Neutral interstitial H in SrAuZnGa2 in I-4m2 (25-atom cell, from the pure elements) was studied in r²SCAN, where its formation energy equals 0.12 eV.

Ti4AlC2S in P-6m2 was studied in OFR2, where its DOS within ~0.4 eV of E_F equals 0.341 states/eV per atom.

Within HSEsol, a neutral missing Mo atom (next to 8 Mo) in TaMo2 in P4/mmm (24-atom cell) is found to have a DOS within ~0.4 eV of E_F of 0.543 states/eV per atom.

ScPdIn2 in C2/m was studied in PET-MAD-S 1.6 (machine-learned potential), where its wavenumber of the lowest-lying optical phonon at the Brillouin zone centre (negative if imaginary) equals 59.96 cm-1.

A neutral missing Ir atom (site 2 of 3) in W2Ru3Ir3 in Pm (32-atom cell) was studied in SOGGA11, where its DOS within ~0.4 eV of E_F equals 0.641 states/eV per atom.

Within HSE12s, the layered perovskite NaLaTiO4 (100) surface (5.6 Å film) is found to have an electron affinity of 1.34 eV.

Within BLYP, a neutral Ge-on-Ga antisite in LaZn2GaGe in P4/nmm (40-atom cell, from the pure elements) (remark: doubtful: it includes the strain energy of another functional's geometry) is found to have a formation energy of 0.46 eV.

Within r2SCAN+rVV10, a neutral In vacancy (site 2 of 2) in MnIn2GeO6 in R3 (40-atom cell, from the pure elements) (remark: doubtful: it includes the strain energy of another functional's geometry) is found to have a formation energy of 4.16 eV.

CaPdAl2Ge in Fmm2 was studied in LAK, where its DOS within ~0.4 eV of E_F equals 0.221 states/eV per atom.

CuBi4Te7 in P-3m1 was studied in TM, where its DOS within ~0.4 eV of E_F equals 0.436 states/eV per atom.

A free-standing 2D crystal of ScGeBiTe4 in R3m (1 layer) was studied in r2SCAN+rVV10 (remark: doubtful), where its electron affinity equals 4.97 eV.

Within r²SCAN, the CaIrCoSi2 (100) surface in I-4m2 (5.9 Å film) is found to have a DOS within ~0.2 eV of E_F of 0.723 states/eV per atom.

The (110) surface of Au4Cu5Zn in C2/m (11.2 Å film) was studied in PBEsol, where its DOS within ~0.2 eV of E_F equals 0.338 states/eV per atom.

the HoB12 (001) surface in Fm-3m (3.7 Å film) was studied in r²SCAN, where its magnetization M equals 0.22 Bohr magnetons per atom.

A Bi dopant on a Si site in CrFeSi in F-43m (1 in 16) was studied in PBEsol (remark: doubtful: the moment doesn't fit the electron count, so bands are partly filled on this k-mesh), where its theoretical energy of the lowest unoccupied state relative to the highest occupied state equals 0.000 eV.

Within HSE06+D3(BJ), CdSnZnO3 in P21/m is found to have a theoretical largest energy gap near the Fermi level of 1.692 eV and a theoretical energy of the lowest unoccupied state relative to the highest occupied state of 1.692 eV.

SnZrBr6 in C2/m was studied in GLLB-SC, where its theoretical bandgap equals 3.10 eV.

Within PBEsol, the CsMgInAs2 (010) surface in C2/m (8.8 Å film) is found to have a theoretical E_g (direct) of 0.623 eV.

The (010) surface of Rh2B in Pnma (3.8 Å film) was studied in HSE06, where its theoretical bandgap equals 0.00 eV.

A Li dopant on a W site in WP2 in Cmc21 (1 in 12) was studied in HSE06 (remark: doubtful: it includes the strain energy of another functional's geometry), where its ΔE_sub equals 1.80 eV.

A vanadium dopant on a W site in W3Ru in Pm-3n (1 in 24) was studied in PET-OMAD-S (machine-learned potential), where its ΔE_sub equals -0.59 eV.

Pt substituting for Ag (next to 8 Ag, 2 Al and 2 In) in Ag6InAl in P4/mmm (1 in 24) was studied in PBEsol, where its ΔE_sub equals -0.72 eV.

ordered AlAs0.25Sb0.75 in P3m1 was studied in LDA, where its theoretical bandgap equals 0.21 eV.

A neutral missing Cd atom (site 2 of 2) in YCd2SbO6 in R3 (40-atom cell, from the pure elements) was studied in PET-OMat-S (machine-learned potential), where its formation energy equals 4.55 eV.